DFT results

r2SCAN meta-GGA gives interstitial F at the Σ3 (112)[1-10] symmetric tilt grain boundary in CsCl-type NiAl (2.49 solute atoms per nm²) (remark: the solute changed the boundary's structure) a minimum F–Al separation of 1.83 angstrom, a minimum F–Ni separation of 2.04 angstrom, a Bader-analysis charge state of the fluorine solute (negative = electrons gained) of -1.07 e and a normal expansion relative to the clean grain boundary of 0.20 angstrom.

r2SCAN ΔSCF predicts that a defect pair of an interstitial nitrogen atom and a substitutional tellurium atom (N_{i}–Te_{Si}) in diamond cubic elemental silicon (charge +1, atom: N with 3 Si at 1.71 to 1.76 Å, part of the defect) (remark: such values missed their lab check; one k-point can split like atoms by about 0.3 eV) has a ΔEB(N 1s) relative to N_Si (q = -1) of -0.18 eV, an initial-state contribution to the N 1s core-level shift relative to substitutional N on the Si site in charge state -1 of -0.46 eV and a final-state contribution to the N 1s core-level shift relative to N on the Si site in charge state -1 of 0.28 eV.

r2SCAN meta-GGA gives interstitial Cu in wurtzite BeO (P63mc) (remark: this charge state isn't settled; may be far off, from a poor partition) a Bader charge on Cu for defect charge state q = -3 of -2.23 e and a Bader charge on Cu for defect charge state q = -4 of -2.85 e.

PW6B95-D3(BJ)//ωB97X-D3(BJ) predicts that the abstraction reaction GaF3 + SiH3 → GaF2 + SiH3F in the gas phase has a H(products) − H(reactants) at 298 K of -121.1 kJ mol⁻¹.

optB86b-vdW gives antiparallel bilayer PtSe2 with AbC AcB stacking (under a vertical pressure of 1 GPa, sites lettered from the bottom, anions in capitals) (remark: not checked against measurements) a VBM relative to the vacuum level above of -5.115 eV and a conduction band edge with respect to the vacuum level above the slab of -4.667 eV.

r2SCAN meta-GGA gives sodium incorporated on the zinc sublattice (NaZn) in cubic zinc monoselenide a Bader charge on Na for defect charge state q = -1 of 0.81 e.

a collision-limit estimate on ωB97M(2)//PBE0-D3(BJ) predicts that the gas-phase reaction Hf(iPr)Cl3 → HfCl3 + iPr (remark: not checked against measurements) has an upper bound on log10(k∞/s⁻¹) at 200 °C of -13.2, an upper bound on log10(k∞/s⁻¹) at 300 °C of -7.6 and an upper bound on log10(k∞/s⁻¹) at 400 °C of -3.6.

r2SCAN meta-GGA predicts that an O atom (bonded to 3 Ga; 3.60 Å from the defect) at an O vacancy (charge +2; the missing O was bonded to 3 Ga; nearest metals Ga at 2.4 Å, Ga at 2.4 Å, Ga at 3.0 Å, Ga at 3.2 Å and Ga at 3.5 Å) in a-Ga2O3 (remark: not checked against measurements; a learned potential made the glass; includes a lasting rearrangement of the glass; without the cell's charged background, about 0.2 eV higher per unit of positive charge; with the core hole its sign may differ) has an initial-state oxygen 1s core-electron binding energy minus its mean value in the film without defects of 0.22 eV and an O 1s BE shift (initial state only, same atom, defective minus pristine) of 0.19 eV.

ωB97M-V/SMD//B3LYP-D4 gives the aqueous cleavage of the Si-O bond of Si(OH)2-O in the ring Si(OH)2O(SiH2O)3 (a cluster model of SiO2) by HF (3 further explicit waters, etchant at 1 mol/L, associative path) (remark: this method missed its lab check) an electronic energy change from the isolated reactants to the product complex of -52.5 kJ mol⁻¹.

B2GP-PLYP-D3(BJ)//ωB97X-D3(BJ) predicts that the formation of the GaH(NH3)⁺/H⁻ ion pair in electron collisions with free GaH2(NH3) molecules (remark: not checked against measurements) has a thermodynamic threshold energy at 0 K of 8.34 eV.

LAK + Boltzmann transport with a constant mean free path gives La4CoCd (F-43m) (r2SCAN structure) (remark: not checked against measurements) a transverse Lorentz-force magnetoresistance Δρ/ρ (mean over three axes, B × MFP = 100 T nm) of 3.7 %, a transverse Lorentz-force magnetoresistance Δρ/ρ (mean over three axes, B × MFP = 1000 T nm) of 90 %, a longitudinal orbital MR ratio [ρ(B) − ρ(0)]/ρ(0) at Bℓ = 100 T nm, three-axis mean of 1.3 % and a longitudinal orbital MR ratio [ρ(B) − ρ(0)]/ρ(0) at Bℓ = 1000 T nm, three-axis mean of 16 %.

r2SCAN+rVV10//rev-vdW-DF2 predicts that the reaction Ti(N(CH3)2)2Cl2* → Ti(N(CH3)2)Cl2* + N(CH3)2* on Al-terminated Al3Ti(110) (remark: this method puts whole depositions too far uphill) has a surface reaction energy ΔE, each adsorbate in its own cell of -0.13 eV.

r2SCAN with HSE06 band edges + a polaron self-interaction correction gives an interstitial zinc atom (Zn_{i}) in ordered Hf0.5Zr0.5O2 (Cmmm) (remark: a lower state may be missing; the host's gap may be too narrow) a double donor level (2+/+) above Ev of 4.65 eV and a double donor level (2+/+) below Ec of 0.65 eV.

transition-state theory on optB88-vdW//r2SCAN+rVV10 (no better than guessing on published processes) gives the initial uptake of isopropoxodimethylaluminium after the inhibitor butanethiol (100 Pa; a layer with a one-molecule gap in each cell wherever it stays) on clean Cu(111) surface versus an a-SiO2 surface with 4.1 OH groups per nm² (precursor at 10 Pa) (remark: r2SCAN+rVV10 missed its lab check on sticking probabilities; first steps on ideal surfaces, not a film's selectivity; one patch of a glass that a learned potential made; the limits are for a further step that takes 1 s or no time; the reference surface relaxed to a lower form; the slab has a lower form; this approach missed its lab check on selectivity; uptake on Cu(111) is rough; uptake on SiO2 may be too high) a lower bound on the uptake rate on Cu(111) relative to that on SiO2 at 150 °C, as log10 of -11.9, a lower bound on the uptake rate on Cu(111) relative to that on SiO2 at 250 °C, as log10 of -10.7, an upper limit of log10(R_Cu(111)/R_SiO2) for uptake at 150 °C of -6.8 and an upper limit of log10(R_Cu(111)/R_SiO2) for uptake at 250 °C of -6.6.

harmonic transition-state theory on rev-vdW-DF2 predicts that the reaction Ti(CH3CH(CH3)O)3* → Ti(CH3CH(CH3)O)2* + CH3CH(CH3)O* on Si-terminated C49-TiSi2(021) (axes a < c < b) (remark: this method missed its lab check on barriers) has a log10 kf(200 °C) in s⁻¹ of 7.7, a log10 kf(300 °C) in s⁻¹ of 8.5 and a log10 kf(400 °C) in s⁻¹ of 9.2.

harmonic transition-state theory on RPBE//rev-vdW-DF2 predicts that the reaction WCl6* + SiCl3* → WCl5* + SiCl4* on Si-terminated tetragonal WSi2(112) (remark: a lower path, on which other bonds change too, may exist; a much lower path may exist; DFT didn't follow the whole path; further bonds break past the saddle) has a 200 °C forward rate constant per site at unit coverages, log10(k/s⁻¹) of -23.6, a 300 °C forward rate constant per site at unit coverages, log10(k/s⁻¹) of -17.4, a 400 °C forward rate constant per site at unit coverages, log10(k/s⁻¹) of -13.0 and a log10 of the reverse reaction rate per site in s⁻¹ at unit coverages and 300 °C of -13.9.

HSE06 on r2SCAN geometries predicts that an In atom (bonded to 5 O and 1 H; to 6 O without the defect; 2.33 Å from the defect) at an O vacancy holding two H (charge +2; as one H on metal and a hydroxyl; the missing O was bonded to 4 In; nearest metals In at 1.9 Å, In at 2.2 Å, In at 2.3 Å, In at 2.3 Å and Zn at 3.5 Å) in amorphous In-Zn oxide (In:Zn = 1:1) (remark: such values missed their lab check, which had only other elements; a learned potential made the glass; the sign means little, as η is near 1) has a ¹¹⁵In C_Q of 142 MHz.

one-shot HSE06 on r2SCAN+rVV10 orbitals and geometries gives a substrate-free ZrO2 film 8 cation layers thick, cut parallel to the (100) plane of the tetragonal P42/nmc crystal (indexed on a 3.6 × 3.6 × 5.2 Å cell, with 3 HF taken up on each face per 37 Å² cell) (remark: this method missed its lab check; it may have no barrier to the lower form; sensitive to the arrangement of H; only metastable; the k-mesh can miss a band edge) an ionisation energy I from bulk Ev at the face with higher E_vac of 8.57 eV and an IP (bulk VBM, lower-vacuum-level side) of 8.24 eV.

LAK on r2SCAN geometries gives an In atom (with a share of the trapped electrons; neighbours O at 2.23, 2.26, 2.33 and 2.43 Å; nearest metal Zn at 2.97 Å; 3.5 Å from the defect) at interstitial H (charge -1; as a hydroxyl; nearest metals Zn at 2.5 Å, Zn at 2.6 Å, In at 2.7 Å, Ga at 3.0 Å and Zn at 3.0 Å) in non-crystalline In–Ga–Zn oxide with [In]:[Ga]:[Zn] = 1:3:6 (remark: such values missed their lab check, which had only other elements; a learned potential made the glass; it may ionize in a larger cell; metals trap two of the electrons, and in HSE06 such forms are almost never as stable as charge +1; includes a lasting rearrangement of the glass) a ¹¹⁵In C_Q of -250 MHz and an EFG tensor asymmetry of 0.47.

r2SCAN on r2SCAN+rVV10 geometries gives a surface Si atom (bonded to 4 O, and to O of the adsorbate; 1.5 Å below the adsorbate-free surface's top heavy atom) beside intact adsorbed BuPO3H2 on dried amorphous SiO2, with strained, exposed Si and 1.4 free OH per nm² (coverage 0.69 per nm²) (remark: one small patch, and a learned potential made the glass; the surface is metastable, as it has a lower form; at best metastable, as a reacted form is lower) a ground-state partial charge on Si from Bader analysis of 3.23 e and a Q_Bader of Si (final state, incl. core-hole charge) of 3.36 e.

r2SCAN-D4/SMD//B3LYP-D4 with no outer waters predicts that the aqueous equilibrium [TaO(OH)3(H2O)2] + HNO2 ⇌ [Ta(NO2)(OH)4(H2O)] + H2O (ligand, in any protonation state: nitrite) (remark: not checked against measurements, and ωB97M-V/SMD's mean absolute error on binding constants is 8.1 log units) has a log_10 K (25 °C) of 4.7.

PBEsol (partly with r2SCAN force constants) + T-matrix and Boltzmann transport predicts that an interstitial hydrogen atom (H_{i}) in beta-trisilicon tetranitride (charge +1, no free-carrier scattering, 1e20 defects/cm³) (remark: the same calculation in r2SCAN missed its lab check on dopants that give free carriers; the defect's scattering is probably a little low; this method makes the pure crystal's conductivity far too high) has a lattice thermal conductivity perpendicular to the c axis at 300 K of 101 W/(m K) and a c-axis lattice thermal conductivity κL at 300 K of 219 W/(m K).

transition-state theory on optB88-vdW//r2SCAN+rVV10 gives bis(cyclopentadienyl)ruthenium adsorbed on bare Ru(0001) (1.01 nm² cell, gas at 10 Pa) (remark: not checked against measurements; crowded by its periodic images; the adsorbed molecule has a nearly broken bond) a base-10 logarithm of the equilibrium fractional coverage of the intact adsorbate at 250 °C, without reactions of 0.0.

r2SCAN+rVV10//rev-vdW-DF2 predicts that the reaction RhF6* + Si* → RhF5* + SiF* on Si-terminated MnP-type RhSi(011) (axes b < a < c) (remark: the same calculation in rev-vdW-DF2 missed its lab check; the path may rise further; a lower minimum lies just before the saddle; only an estimate, as no saddle converged; the top lies below the separated reactants or products) has an E_act vs. separately adsorbed reactants of -0.04 eV.